Calculated properties

compound & system & method & remark & result \\
\hline
amorphous indium gallium zinc oxide with an atomic ratio of In:Ga:Zn = 1:3:2 & mean spectrum of 8 random O atoms, non-defective cell, melt-quench realization 4, spectrum broadened by 1 eV, photon energies calibrated using the experimental ZnO peak & r²SCAN with a full core hole & not checked against measurements; a learned potential made the glass & peak photoabsorption cross section in the single-peaked O K-edge spectrum 0.96 Mb \\
InGaZnO$_4$ in the amorphous state & O atom (neighbours Ga at 1.80 Å (which has 4 O), Zn at 1.91 Å (4 O), In at 2.18 Å (5 O)), non-defective cell, melt-quench realization 1, spectrum broadened by 1 eV, photon energies calibrated using the experimental ZnO peak & LAK with a full core hole on r²SCAN geometries & not checked against measurements; a learned potential made the glass & σ$_{peak}$ (O K-edge absorption, 1st of 4 peaks) 0.99 Mb; X-ray absorption cross-section σ at the 2nd of 4 O K-edge peaks 0.80 Mb; O K-edge XAS peak height (absolute cross section, 3rd of 4 peaks) 0.63 Mb; O K-edge absorption cross section at the 4th of 4 peaks 0.39 Mb \\
indium zinc oxide (amorphous, 1 In per 3 Zn) & O atom (neighbours Zn at 2.05 Å (which has 4 O), Zn at 2.05 Å (4 O), Zn at 2.13 Å (3 O), In at 2.16 Å (5 O); 1.91 Å from the defect) at an O vacancy (charge 0; the missing O was bonded to 1 In and 3 Zn; nearest metals Zn at 1.4 Å, Zn at 1.8 Å, In at 2.0 Å, Zn at 2.5 Å and Zn at 3.1 Å), 1 eV smearing, energy calibration from the experimental ZnO peak position & r²SCAN with half a core hole & not checked against measurements; a learned potential made the glass; the structure isn't a minimum in HSE06 & σ$_{peak}$ (O K-edge absorption, 1st of 3 peaks) 1.29 Mb; X-ray absorption cross-section σ at the 2nd of 3 O K-edge peaks 0.82 Mb; O K-edge XAS peak height (absolute cross section, 3rd of 3 peaks) 0.52 Mb \\
amorphous indium gallium zinc oxide with an atomic ratio of In:Ga:Zn = 2:1:2 & O atom (neighbours Zn at 1.89 Å (which has 4 O), Zn at 1.94 Å (4 O), In at 2.08 Å (5 O)), non-defective cell, melt-quench realization 1, spectrum broadened by 1 eV, photon energies calibrated using the experimental ZnO peak & r²SCAN with half a core hole & not checked against measurements; a learned potential made the glass & σ$_{peak}$ (O K-edge absorption, 1st of 2 peaks) 0.93 Mb; X-ray absorption cross-section σ at the 2nd of 2 O K-edge peaks 1.18 Mb \\
In$_2$O$_3$ in the amorphous state & O atom (neighbours In at 2.10 Å (which has 5 O), In at 2.12 Å (5 O), In at 2.30 Å (6 O), In at 2.30 Å (6 O)), non-defective cell, melt-quench realization 4, spectrum broadened by 1 eV, photon energies calibrated using the experimental ZnO peak & r²SCAN with a full core hole & not checked against measurements; a learned potential made the glass & σ$_{peak}$ (O K-edge absorption, 1st of 3 peaks) 1.21 Mb; X-ray absorption cross-section σ at the 2nd of 3 O K-edge peaks 0.74 Mb; O K-edge XAS peak height (absolute cross section, 3rd of 3 peaks) 0.38 Mb \\
amorphous indium gallium zinc oxide with an atomic ratio of In:Ga:Zn = 1:2:1 & O atom (neighbours Ga at 1.80 Å (which has 4 O), Ga at 1.87 Å (4 O), Ga at 1.91 Å (5 O)), non-defective cell, melt-quench realization 1, spectrum broadened by 1 eV, photon energies calibrated using the experimental ZnO peak & r²SCAN with half a core hole & not checked against measurements; a learned potential made the glass & σ$_{peak}$ (O K-edge absorption, 1st of 2 peaks) 1.33 Mb; X-ray absorption cross-section σ at the 2nd of 2 O K-edge peaks 0.85 Mb \\
indium gallium oxide (amorphous, 1 In per 1 Ga) & O atom (neighbours Ga at 1.85 Å (which has 4 O), Ga at 1.91 Å (4 O), Ga at 1.91 Å (4 O)), non-defective cell, melt-quench realization 2, spectrum broadened by 1 eV, photon energies calibrated using the experimental ZnO peak & r²SCAN with a full core hole & not checked against measurements; a learned potential made the glass & σ$_{peak}$ (O K-edge absorption, 1st of 3 peaks) 1.52 Mb; X-ray absorption cross-section σ at the 2nd of 3 O K-edge peaks 0.49 Mb; O K-edge XAS peak height (absolute cross section, 3rd of 3 peaks) 0.41 Mb \\
amorphous indium gallium zinc oxide with an atomic ratio of In:Ga:Zn = 10:1:1 & O atom (neighbours In at 2.07 Å (which has 6 O), In at 2.12 Å (6 O), In at 2.21 Å (6 O), Zn at 2.30 Å (5 O)), non-defective cell, melt-quench realization 3, spectrum broadened by 1 eV, photon energies calibrated using the experimental ZnO peak & LAK with a full core hole on r²SCAN geometries & not checked against measurements; a learned potential made the glass & σ$_{peak}$ (O K-edge absorption, 1st of 2 peaks) 0.95 Mb; X-ray absorption cross-section σ at the 2nd of 2 O K-edge peaks 0.76 Mb \\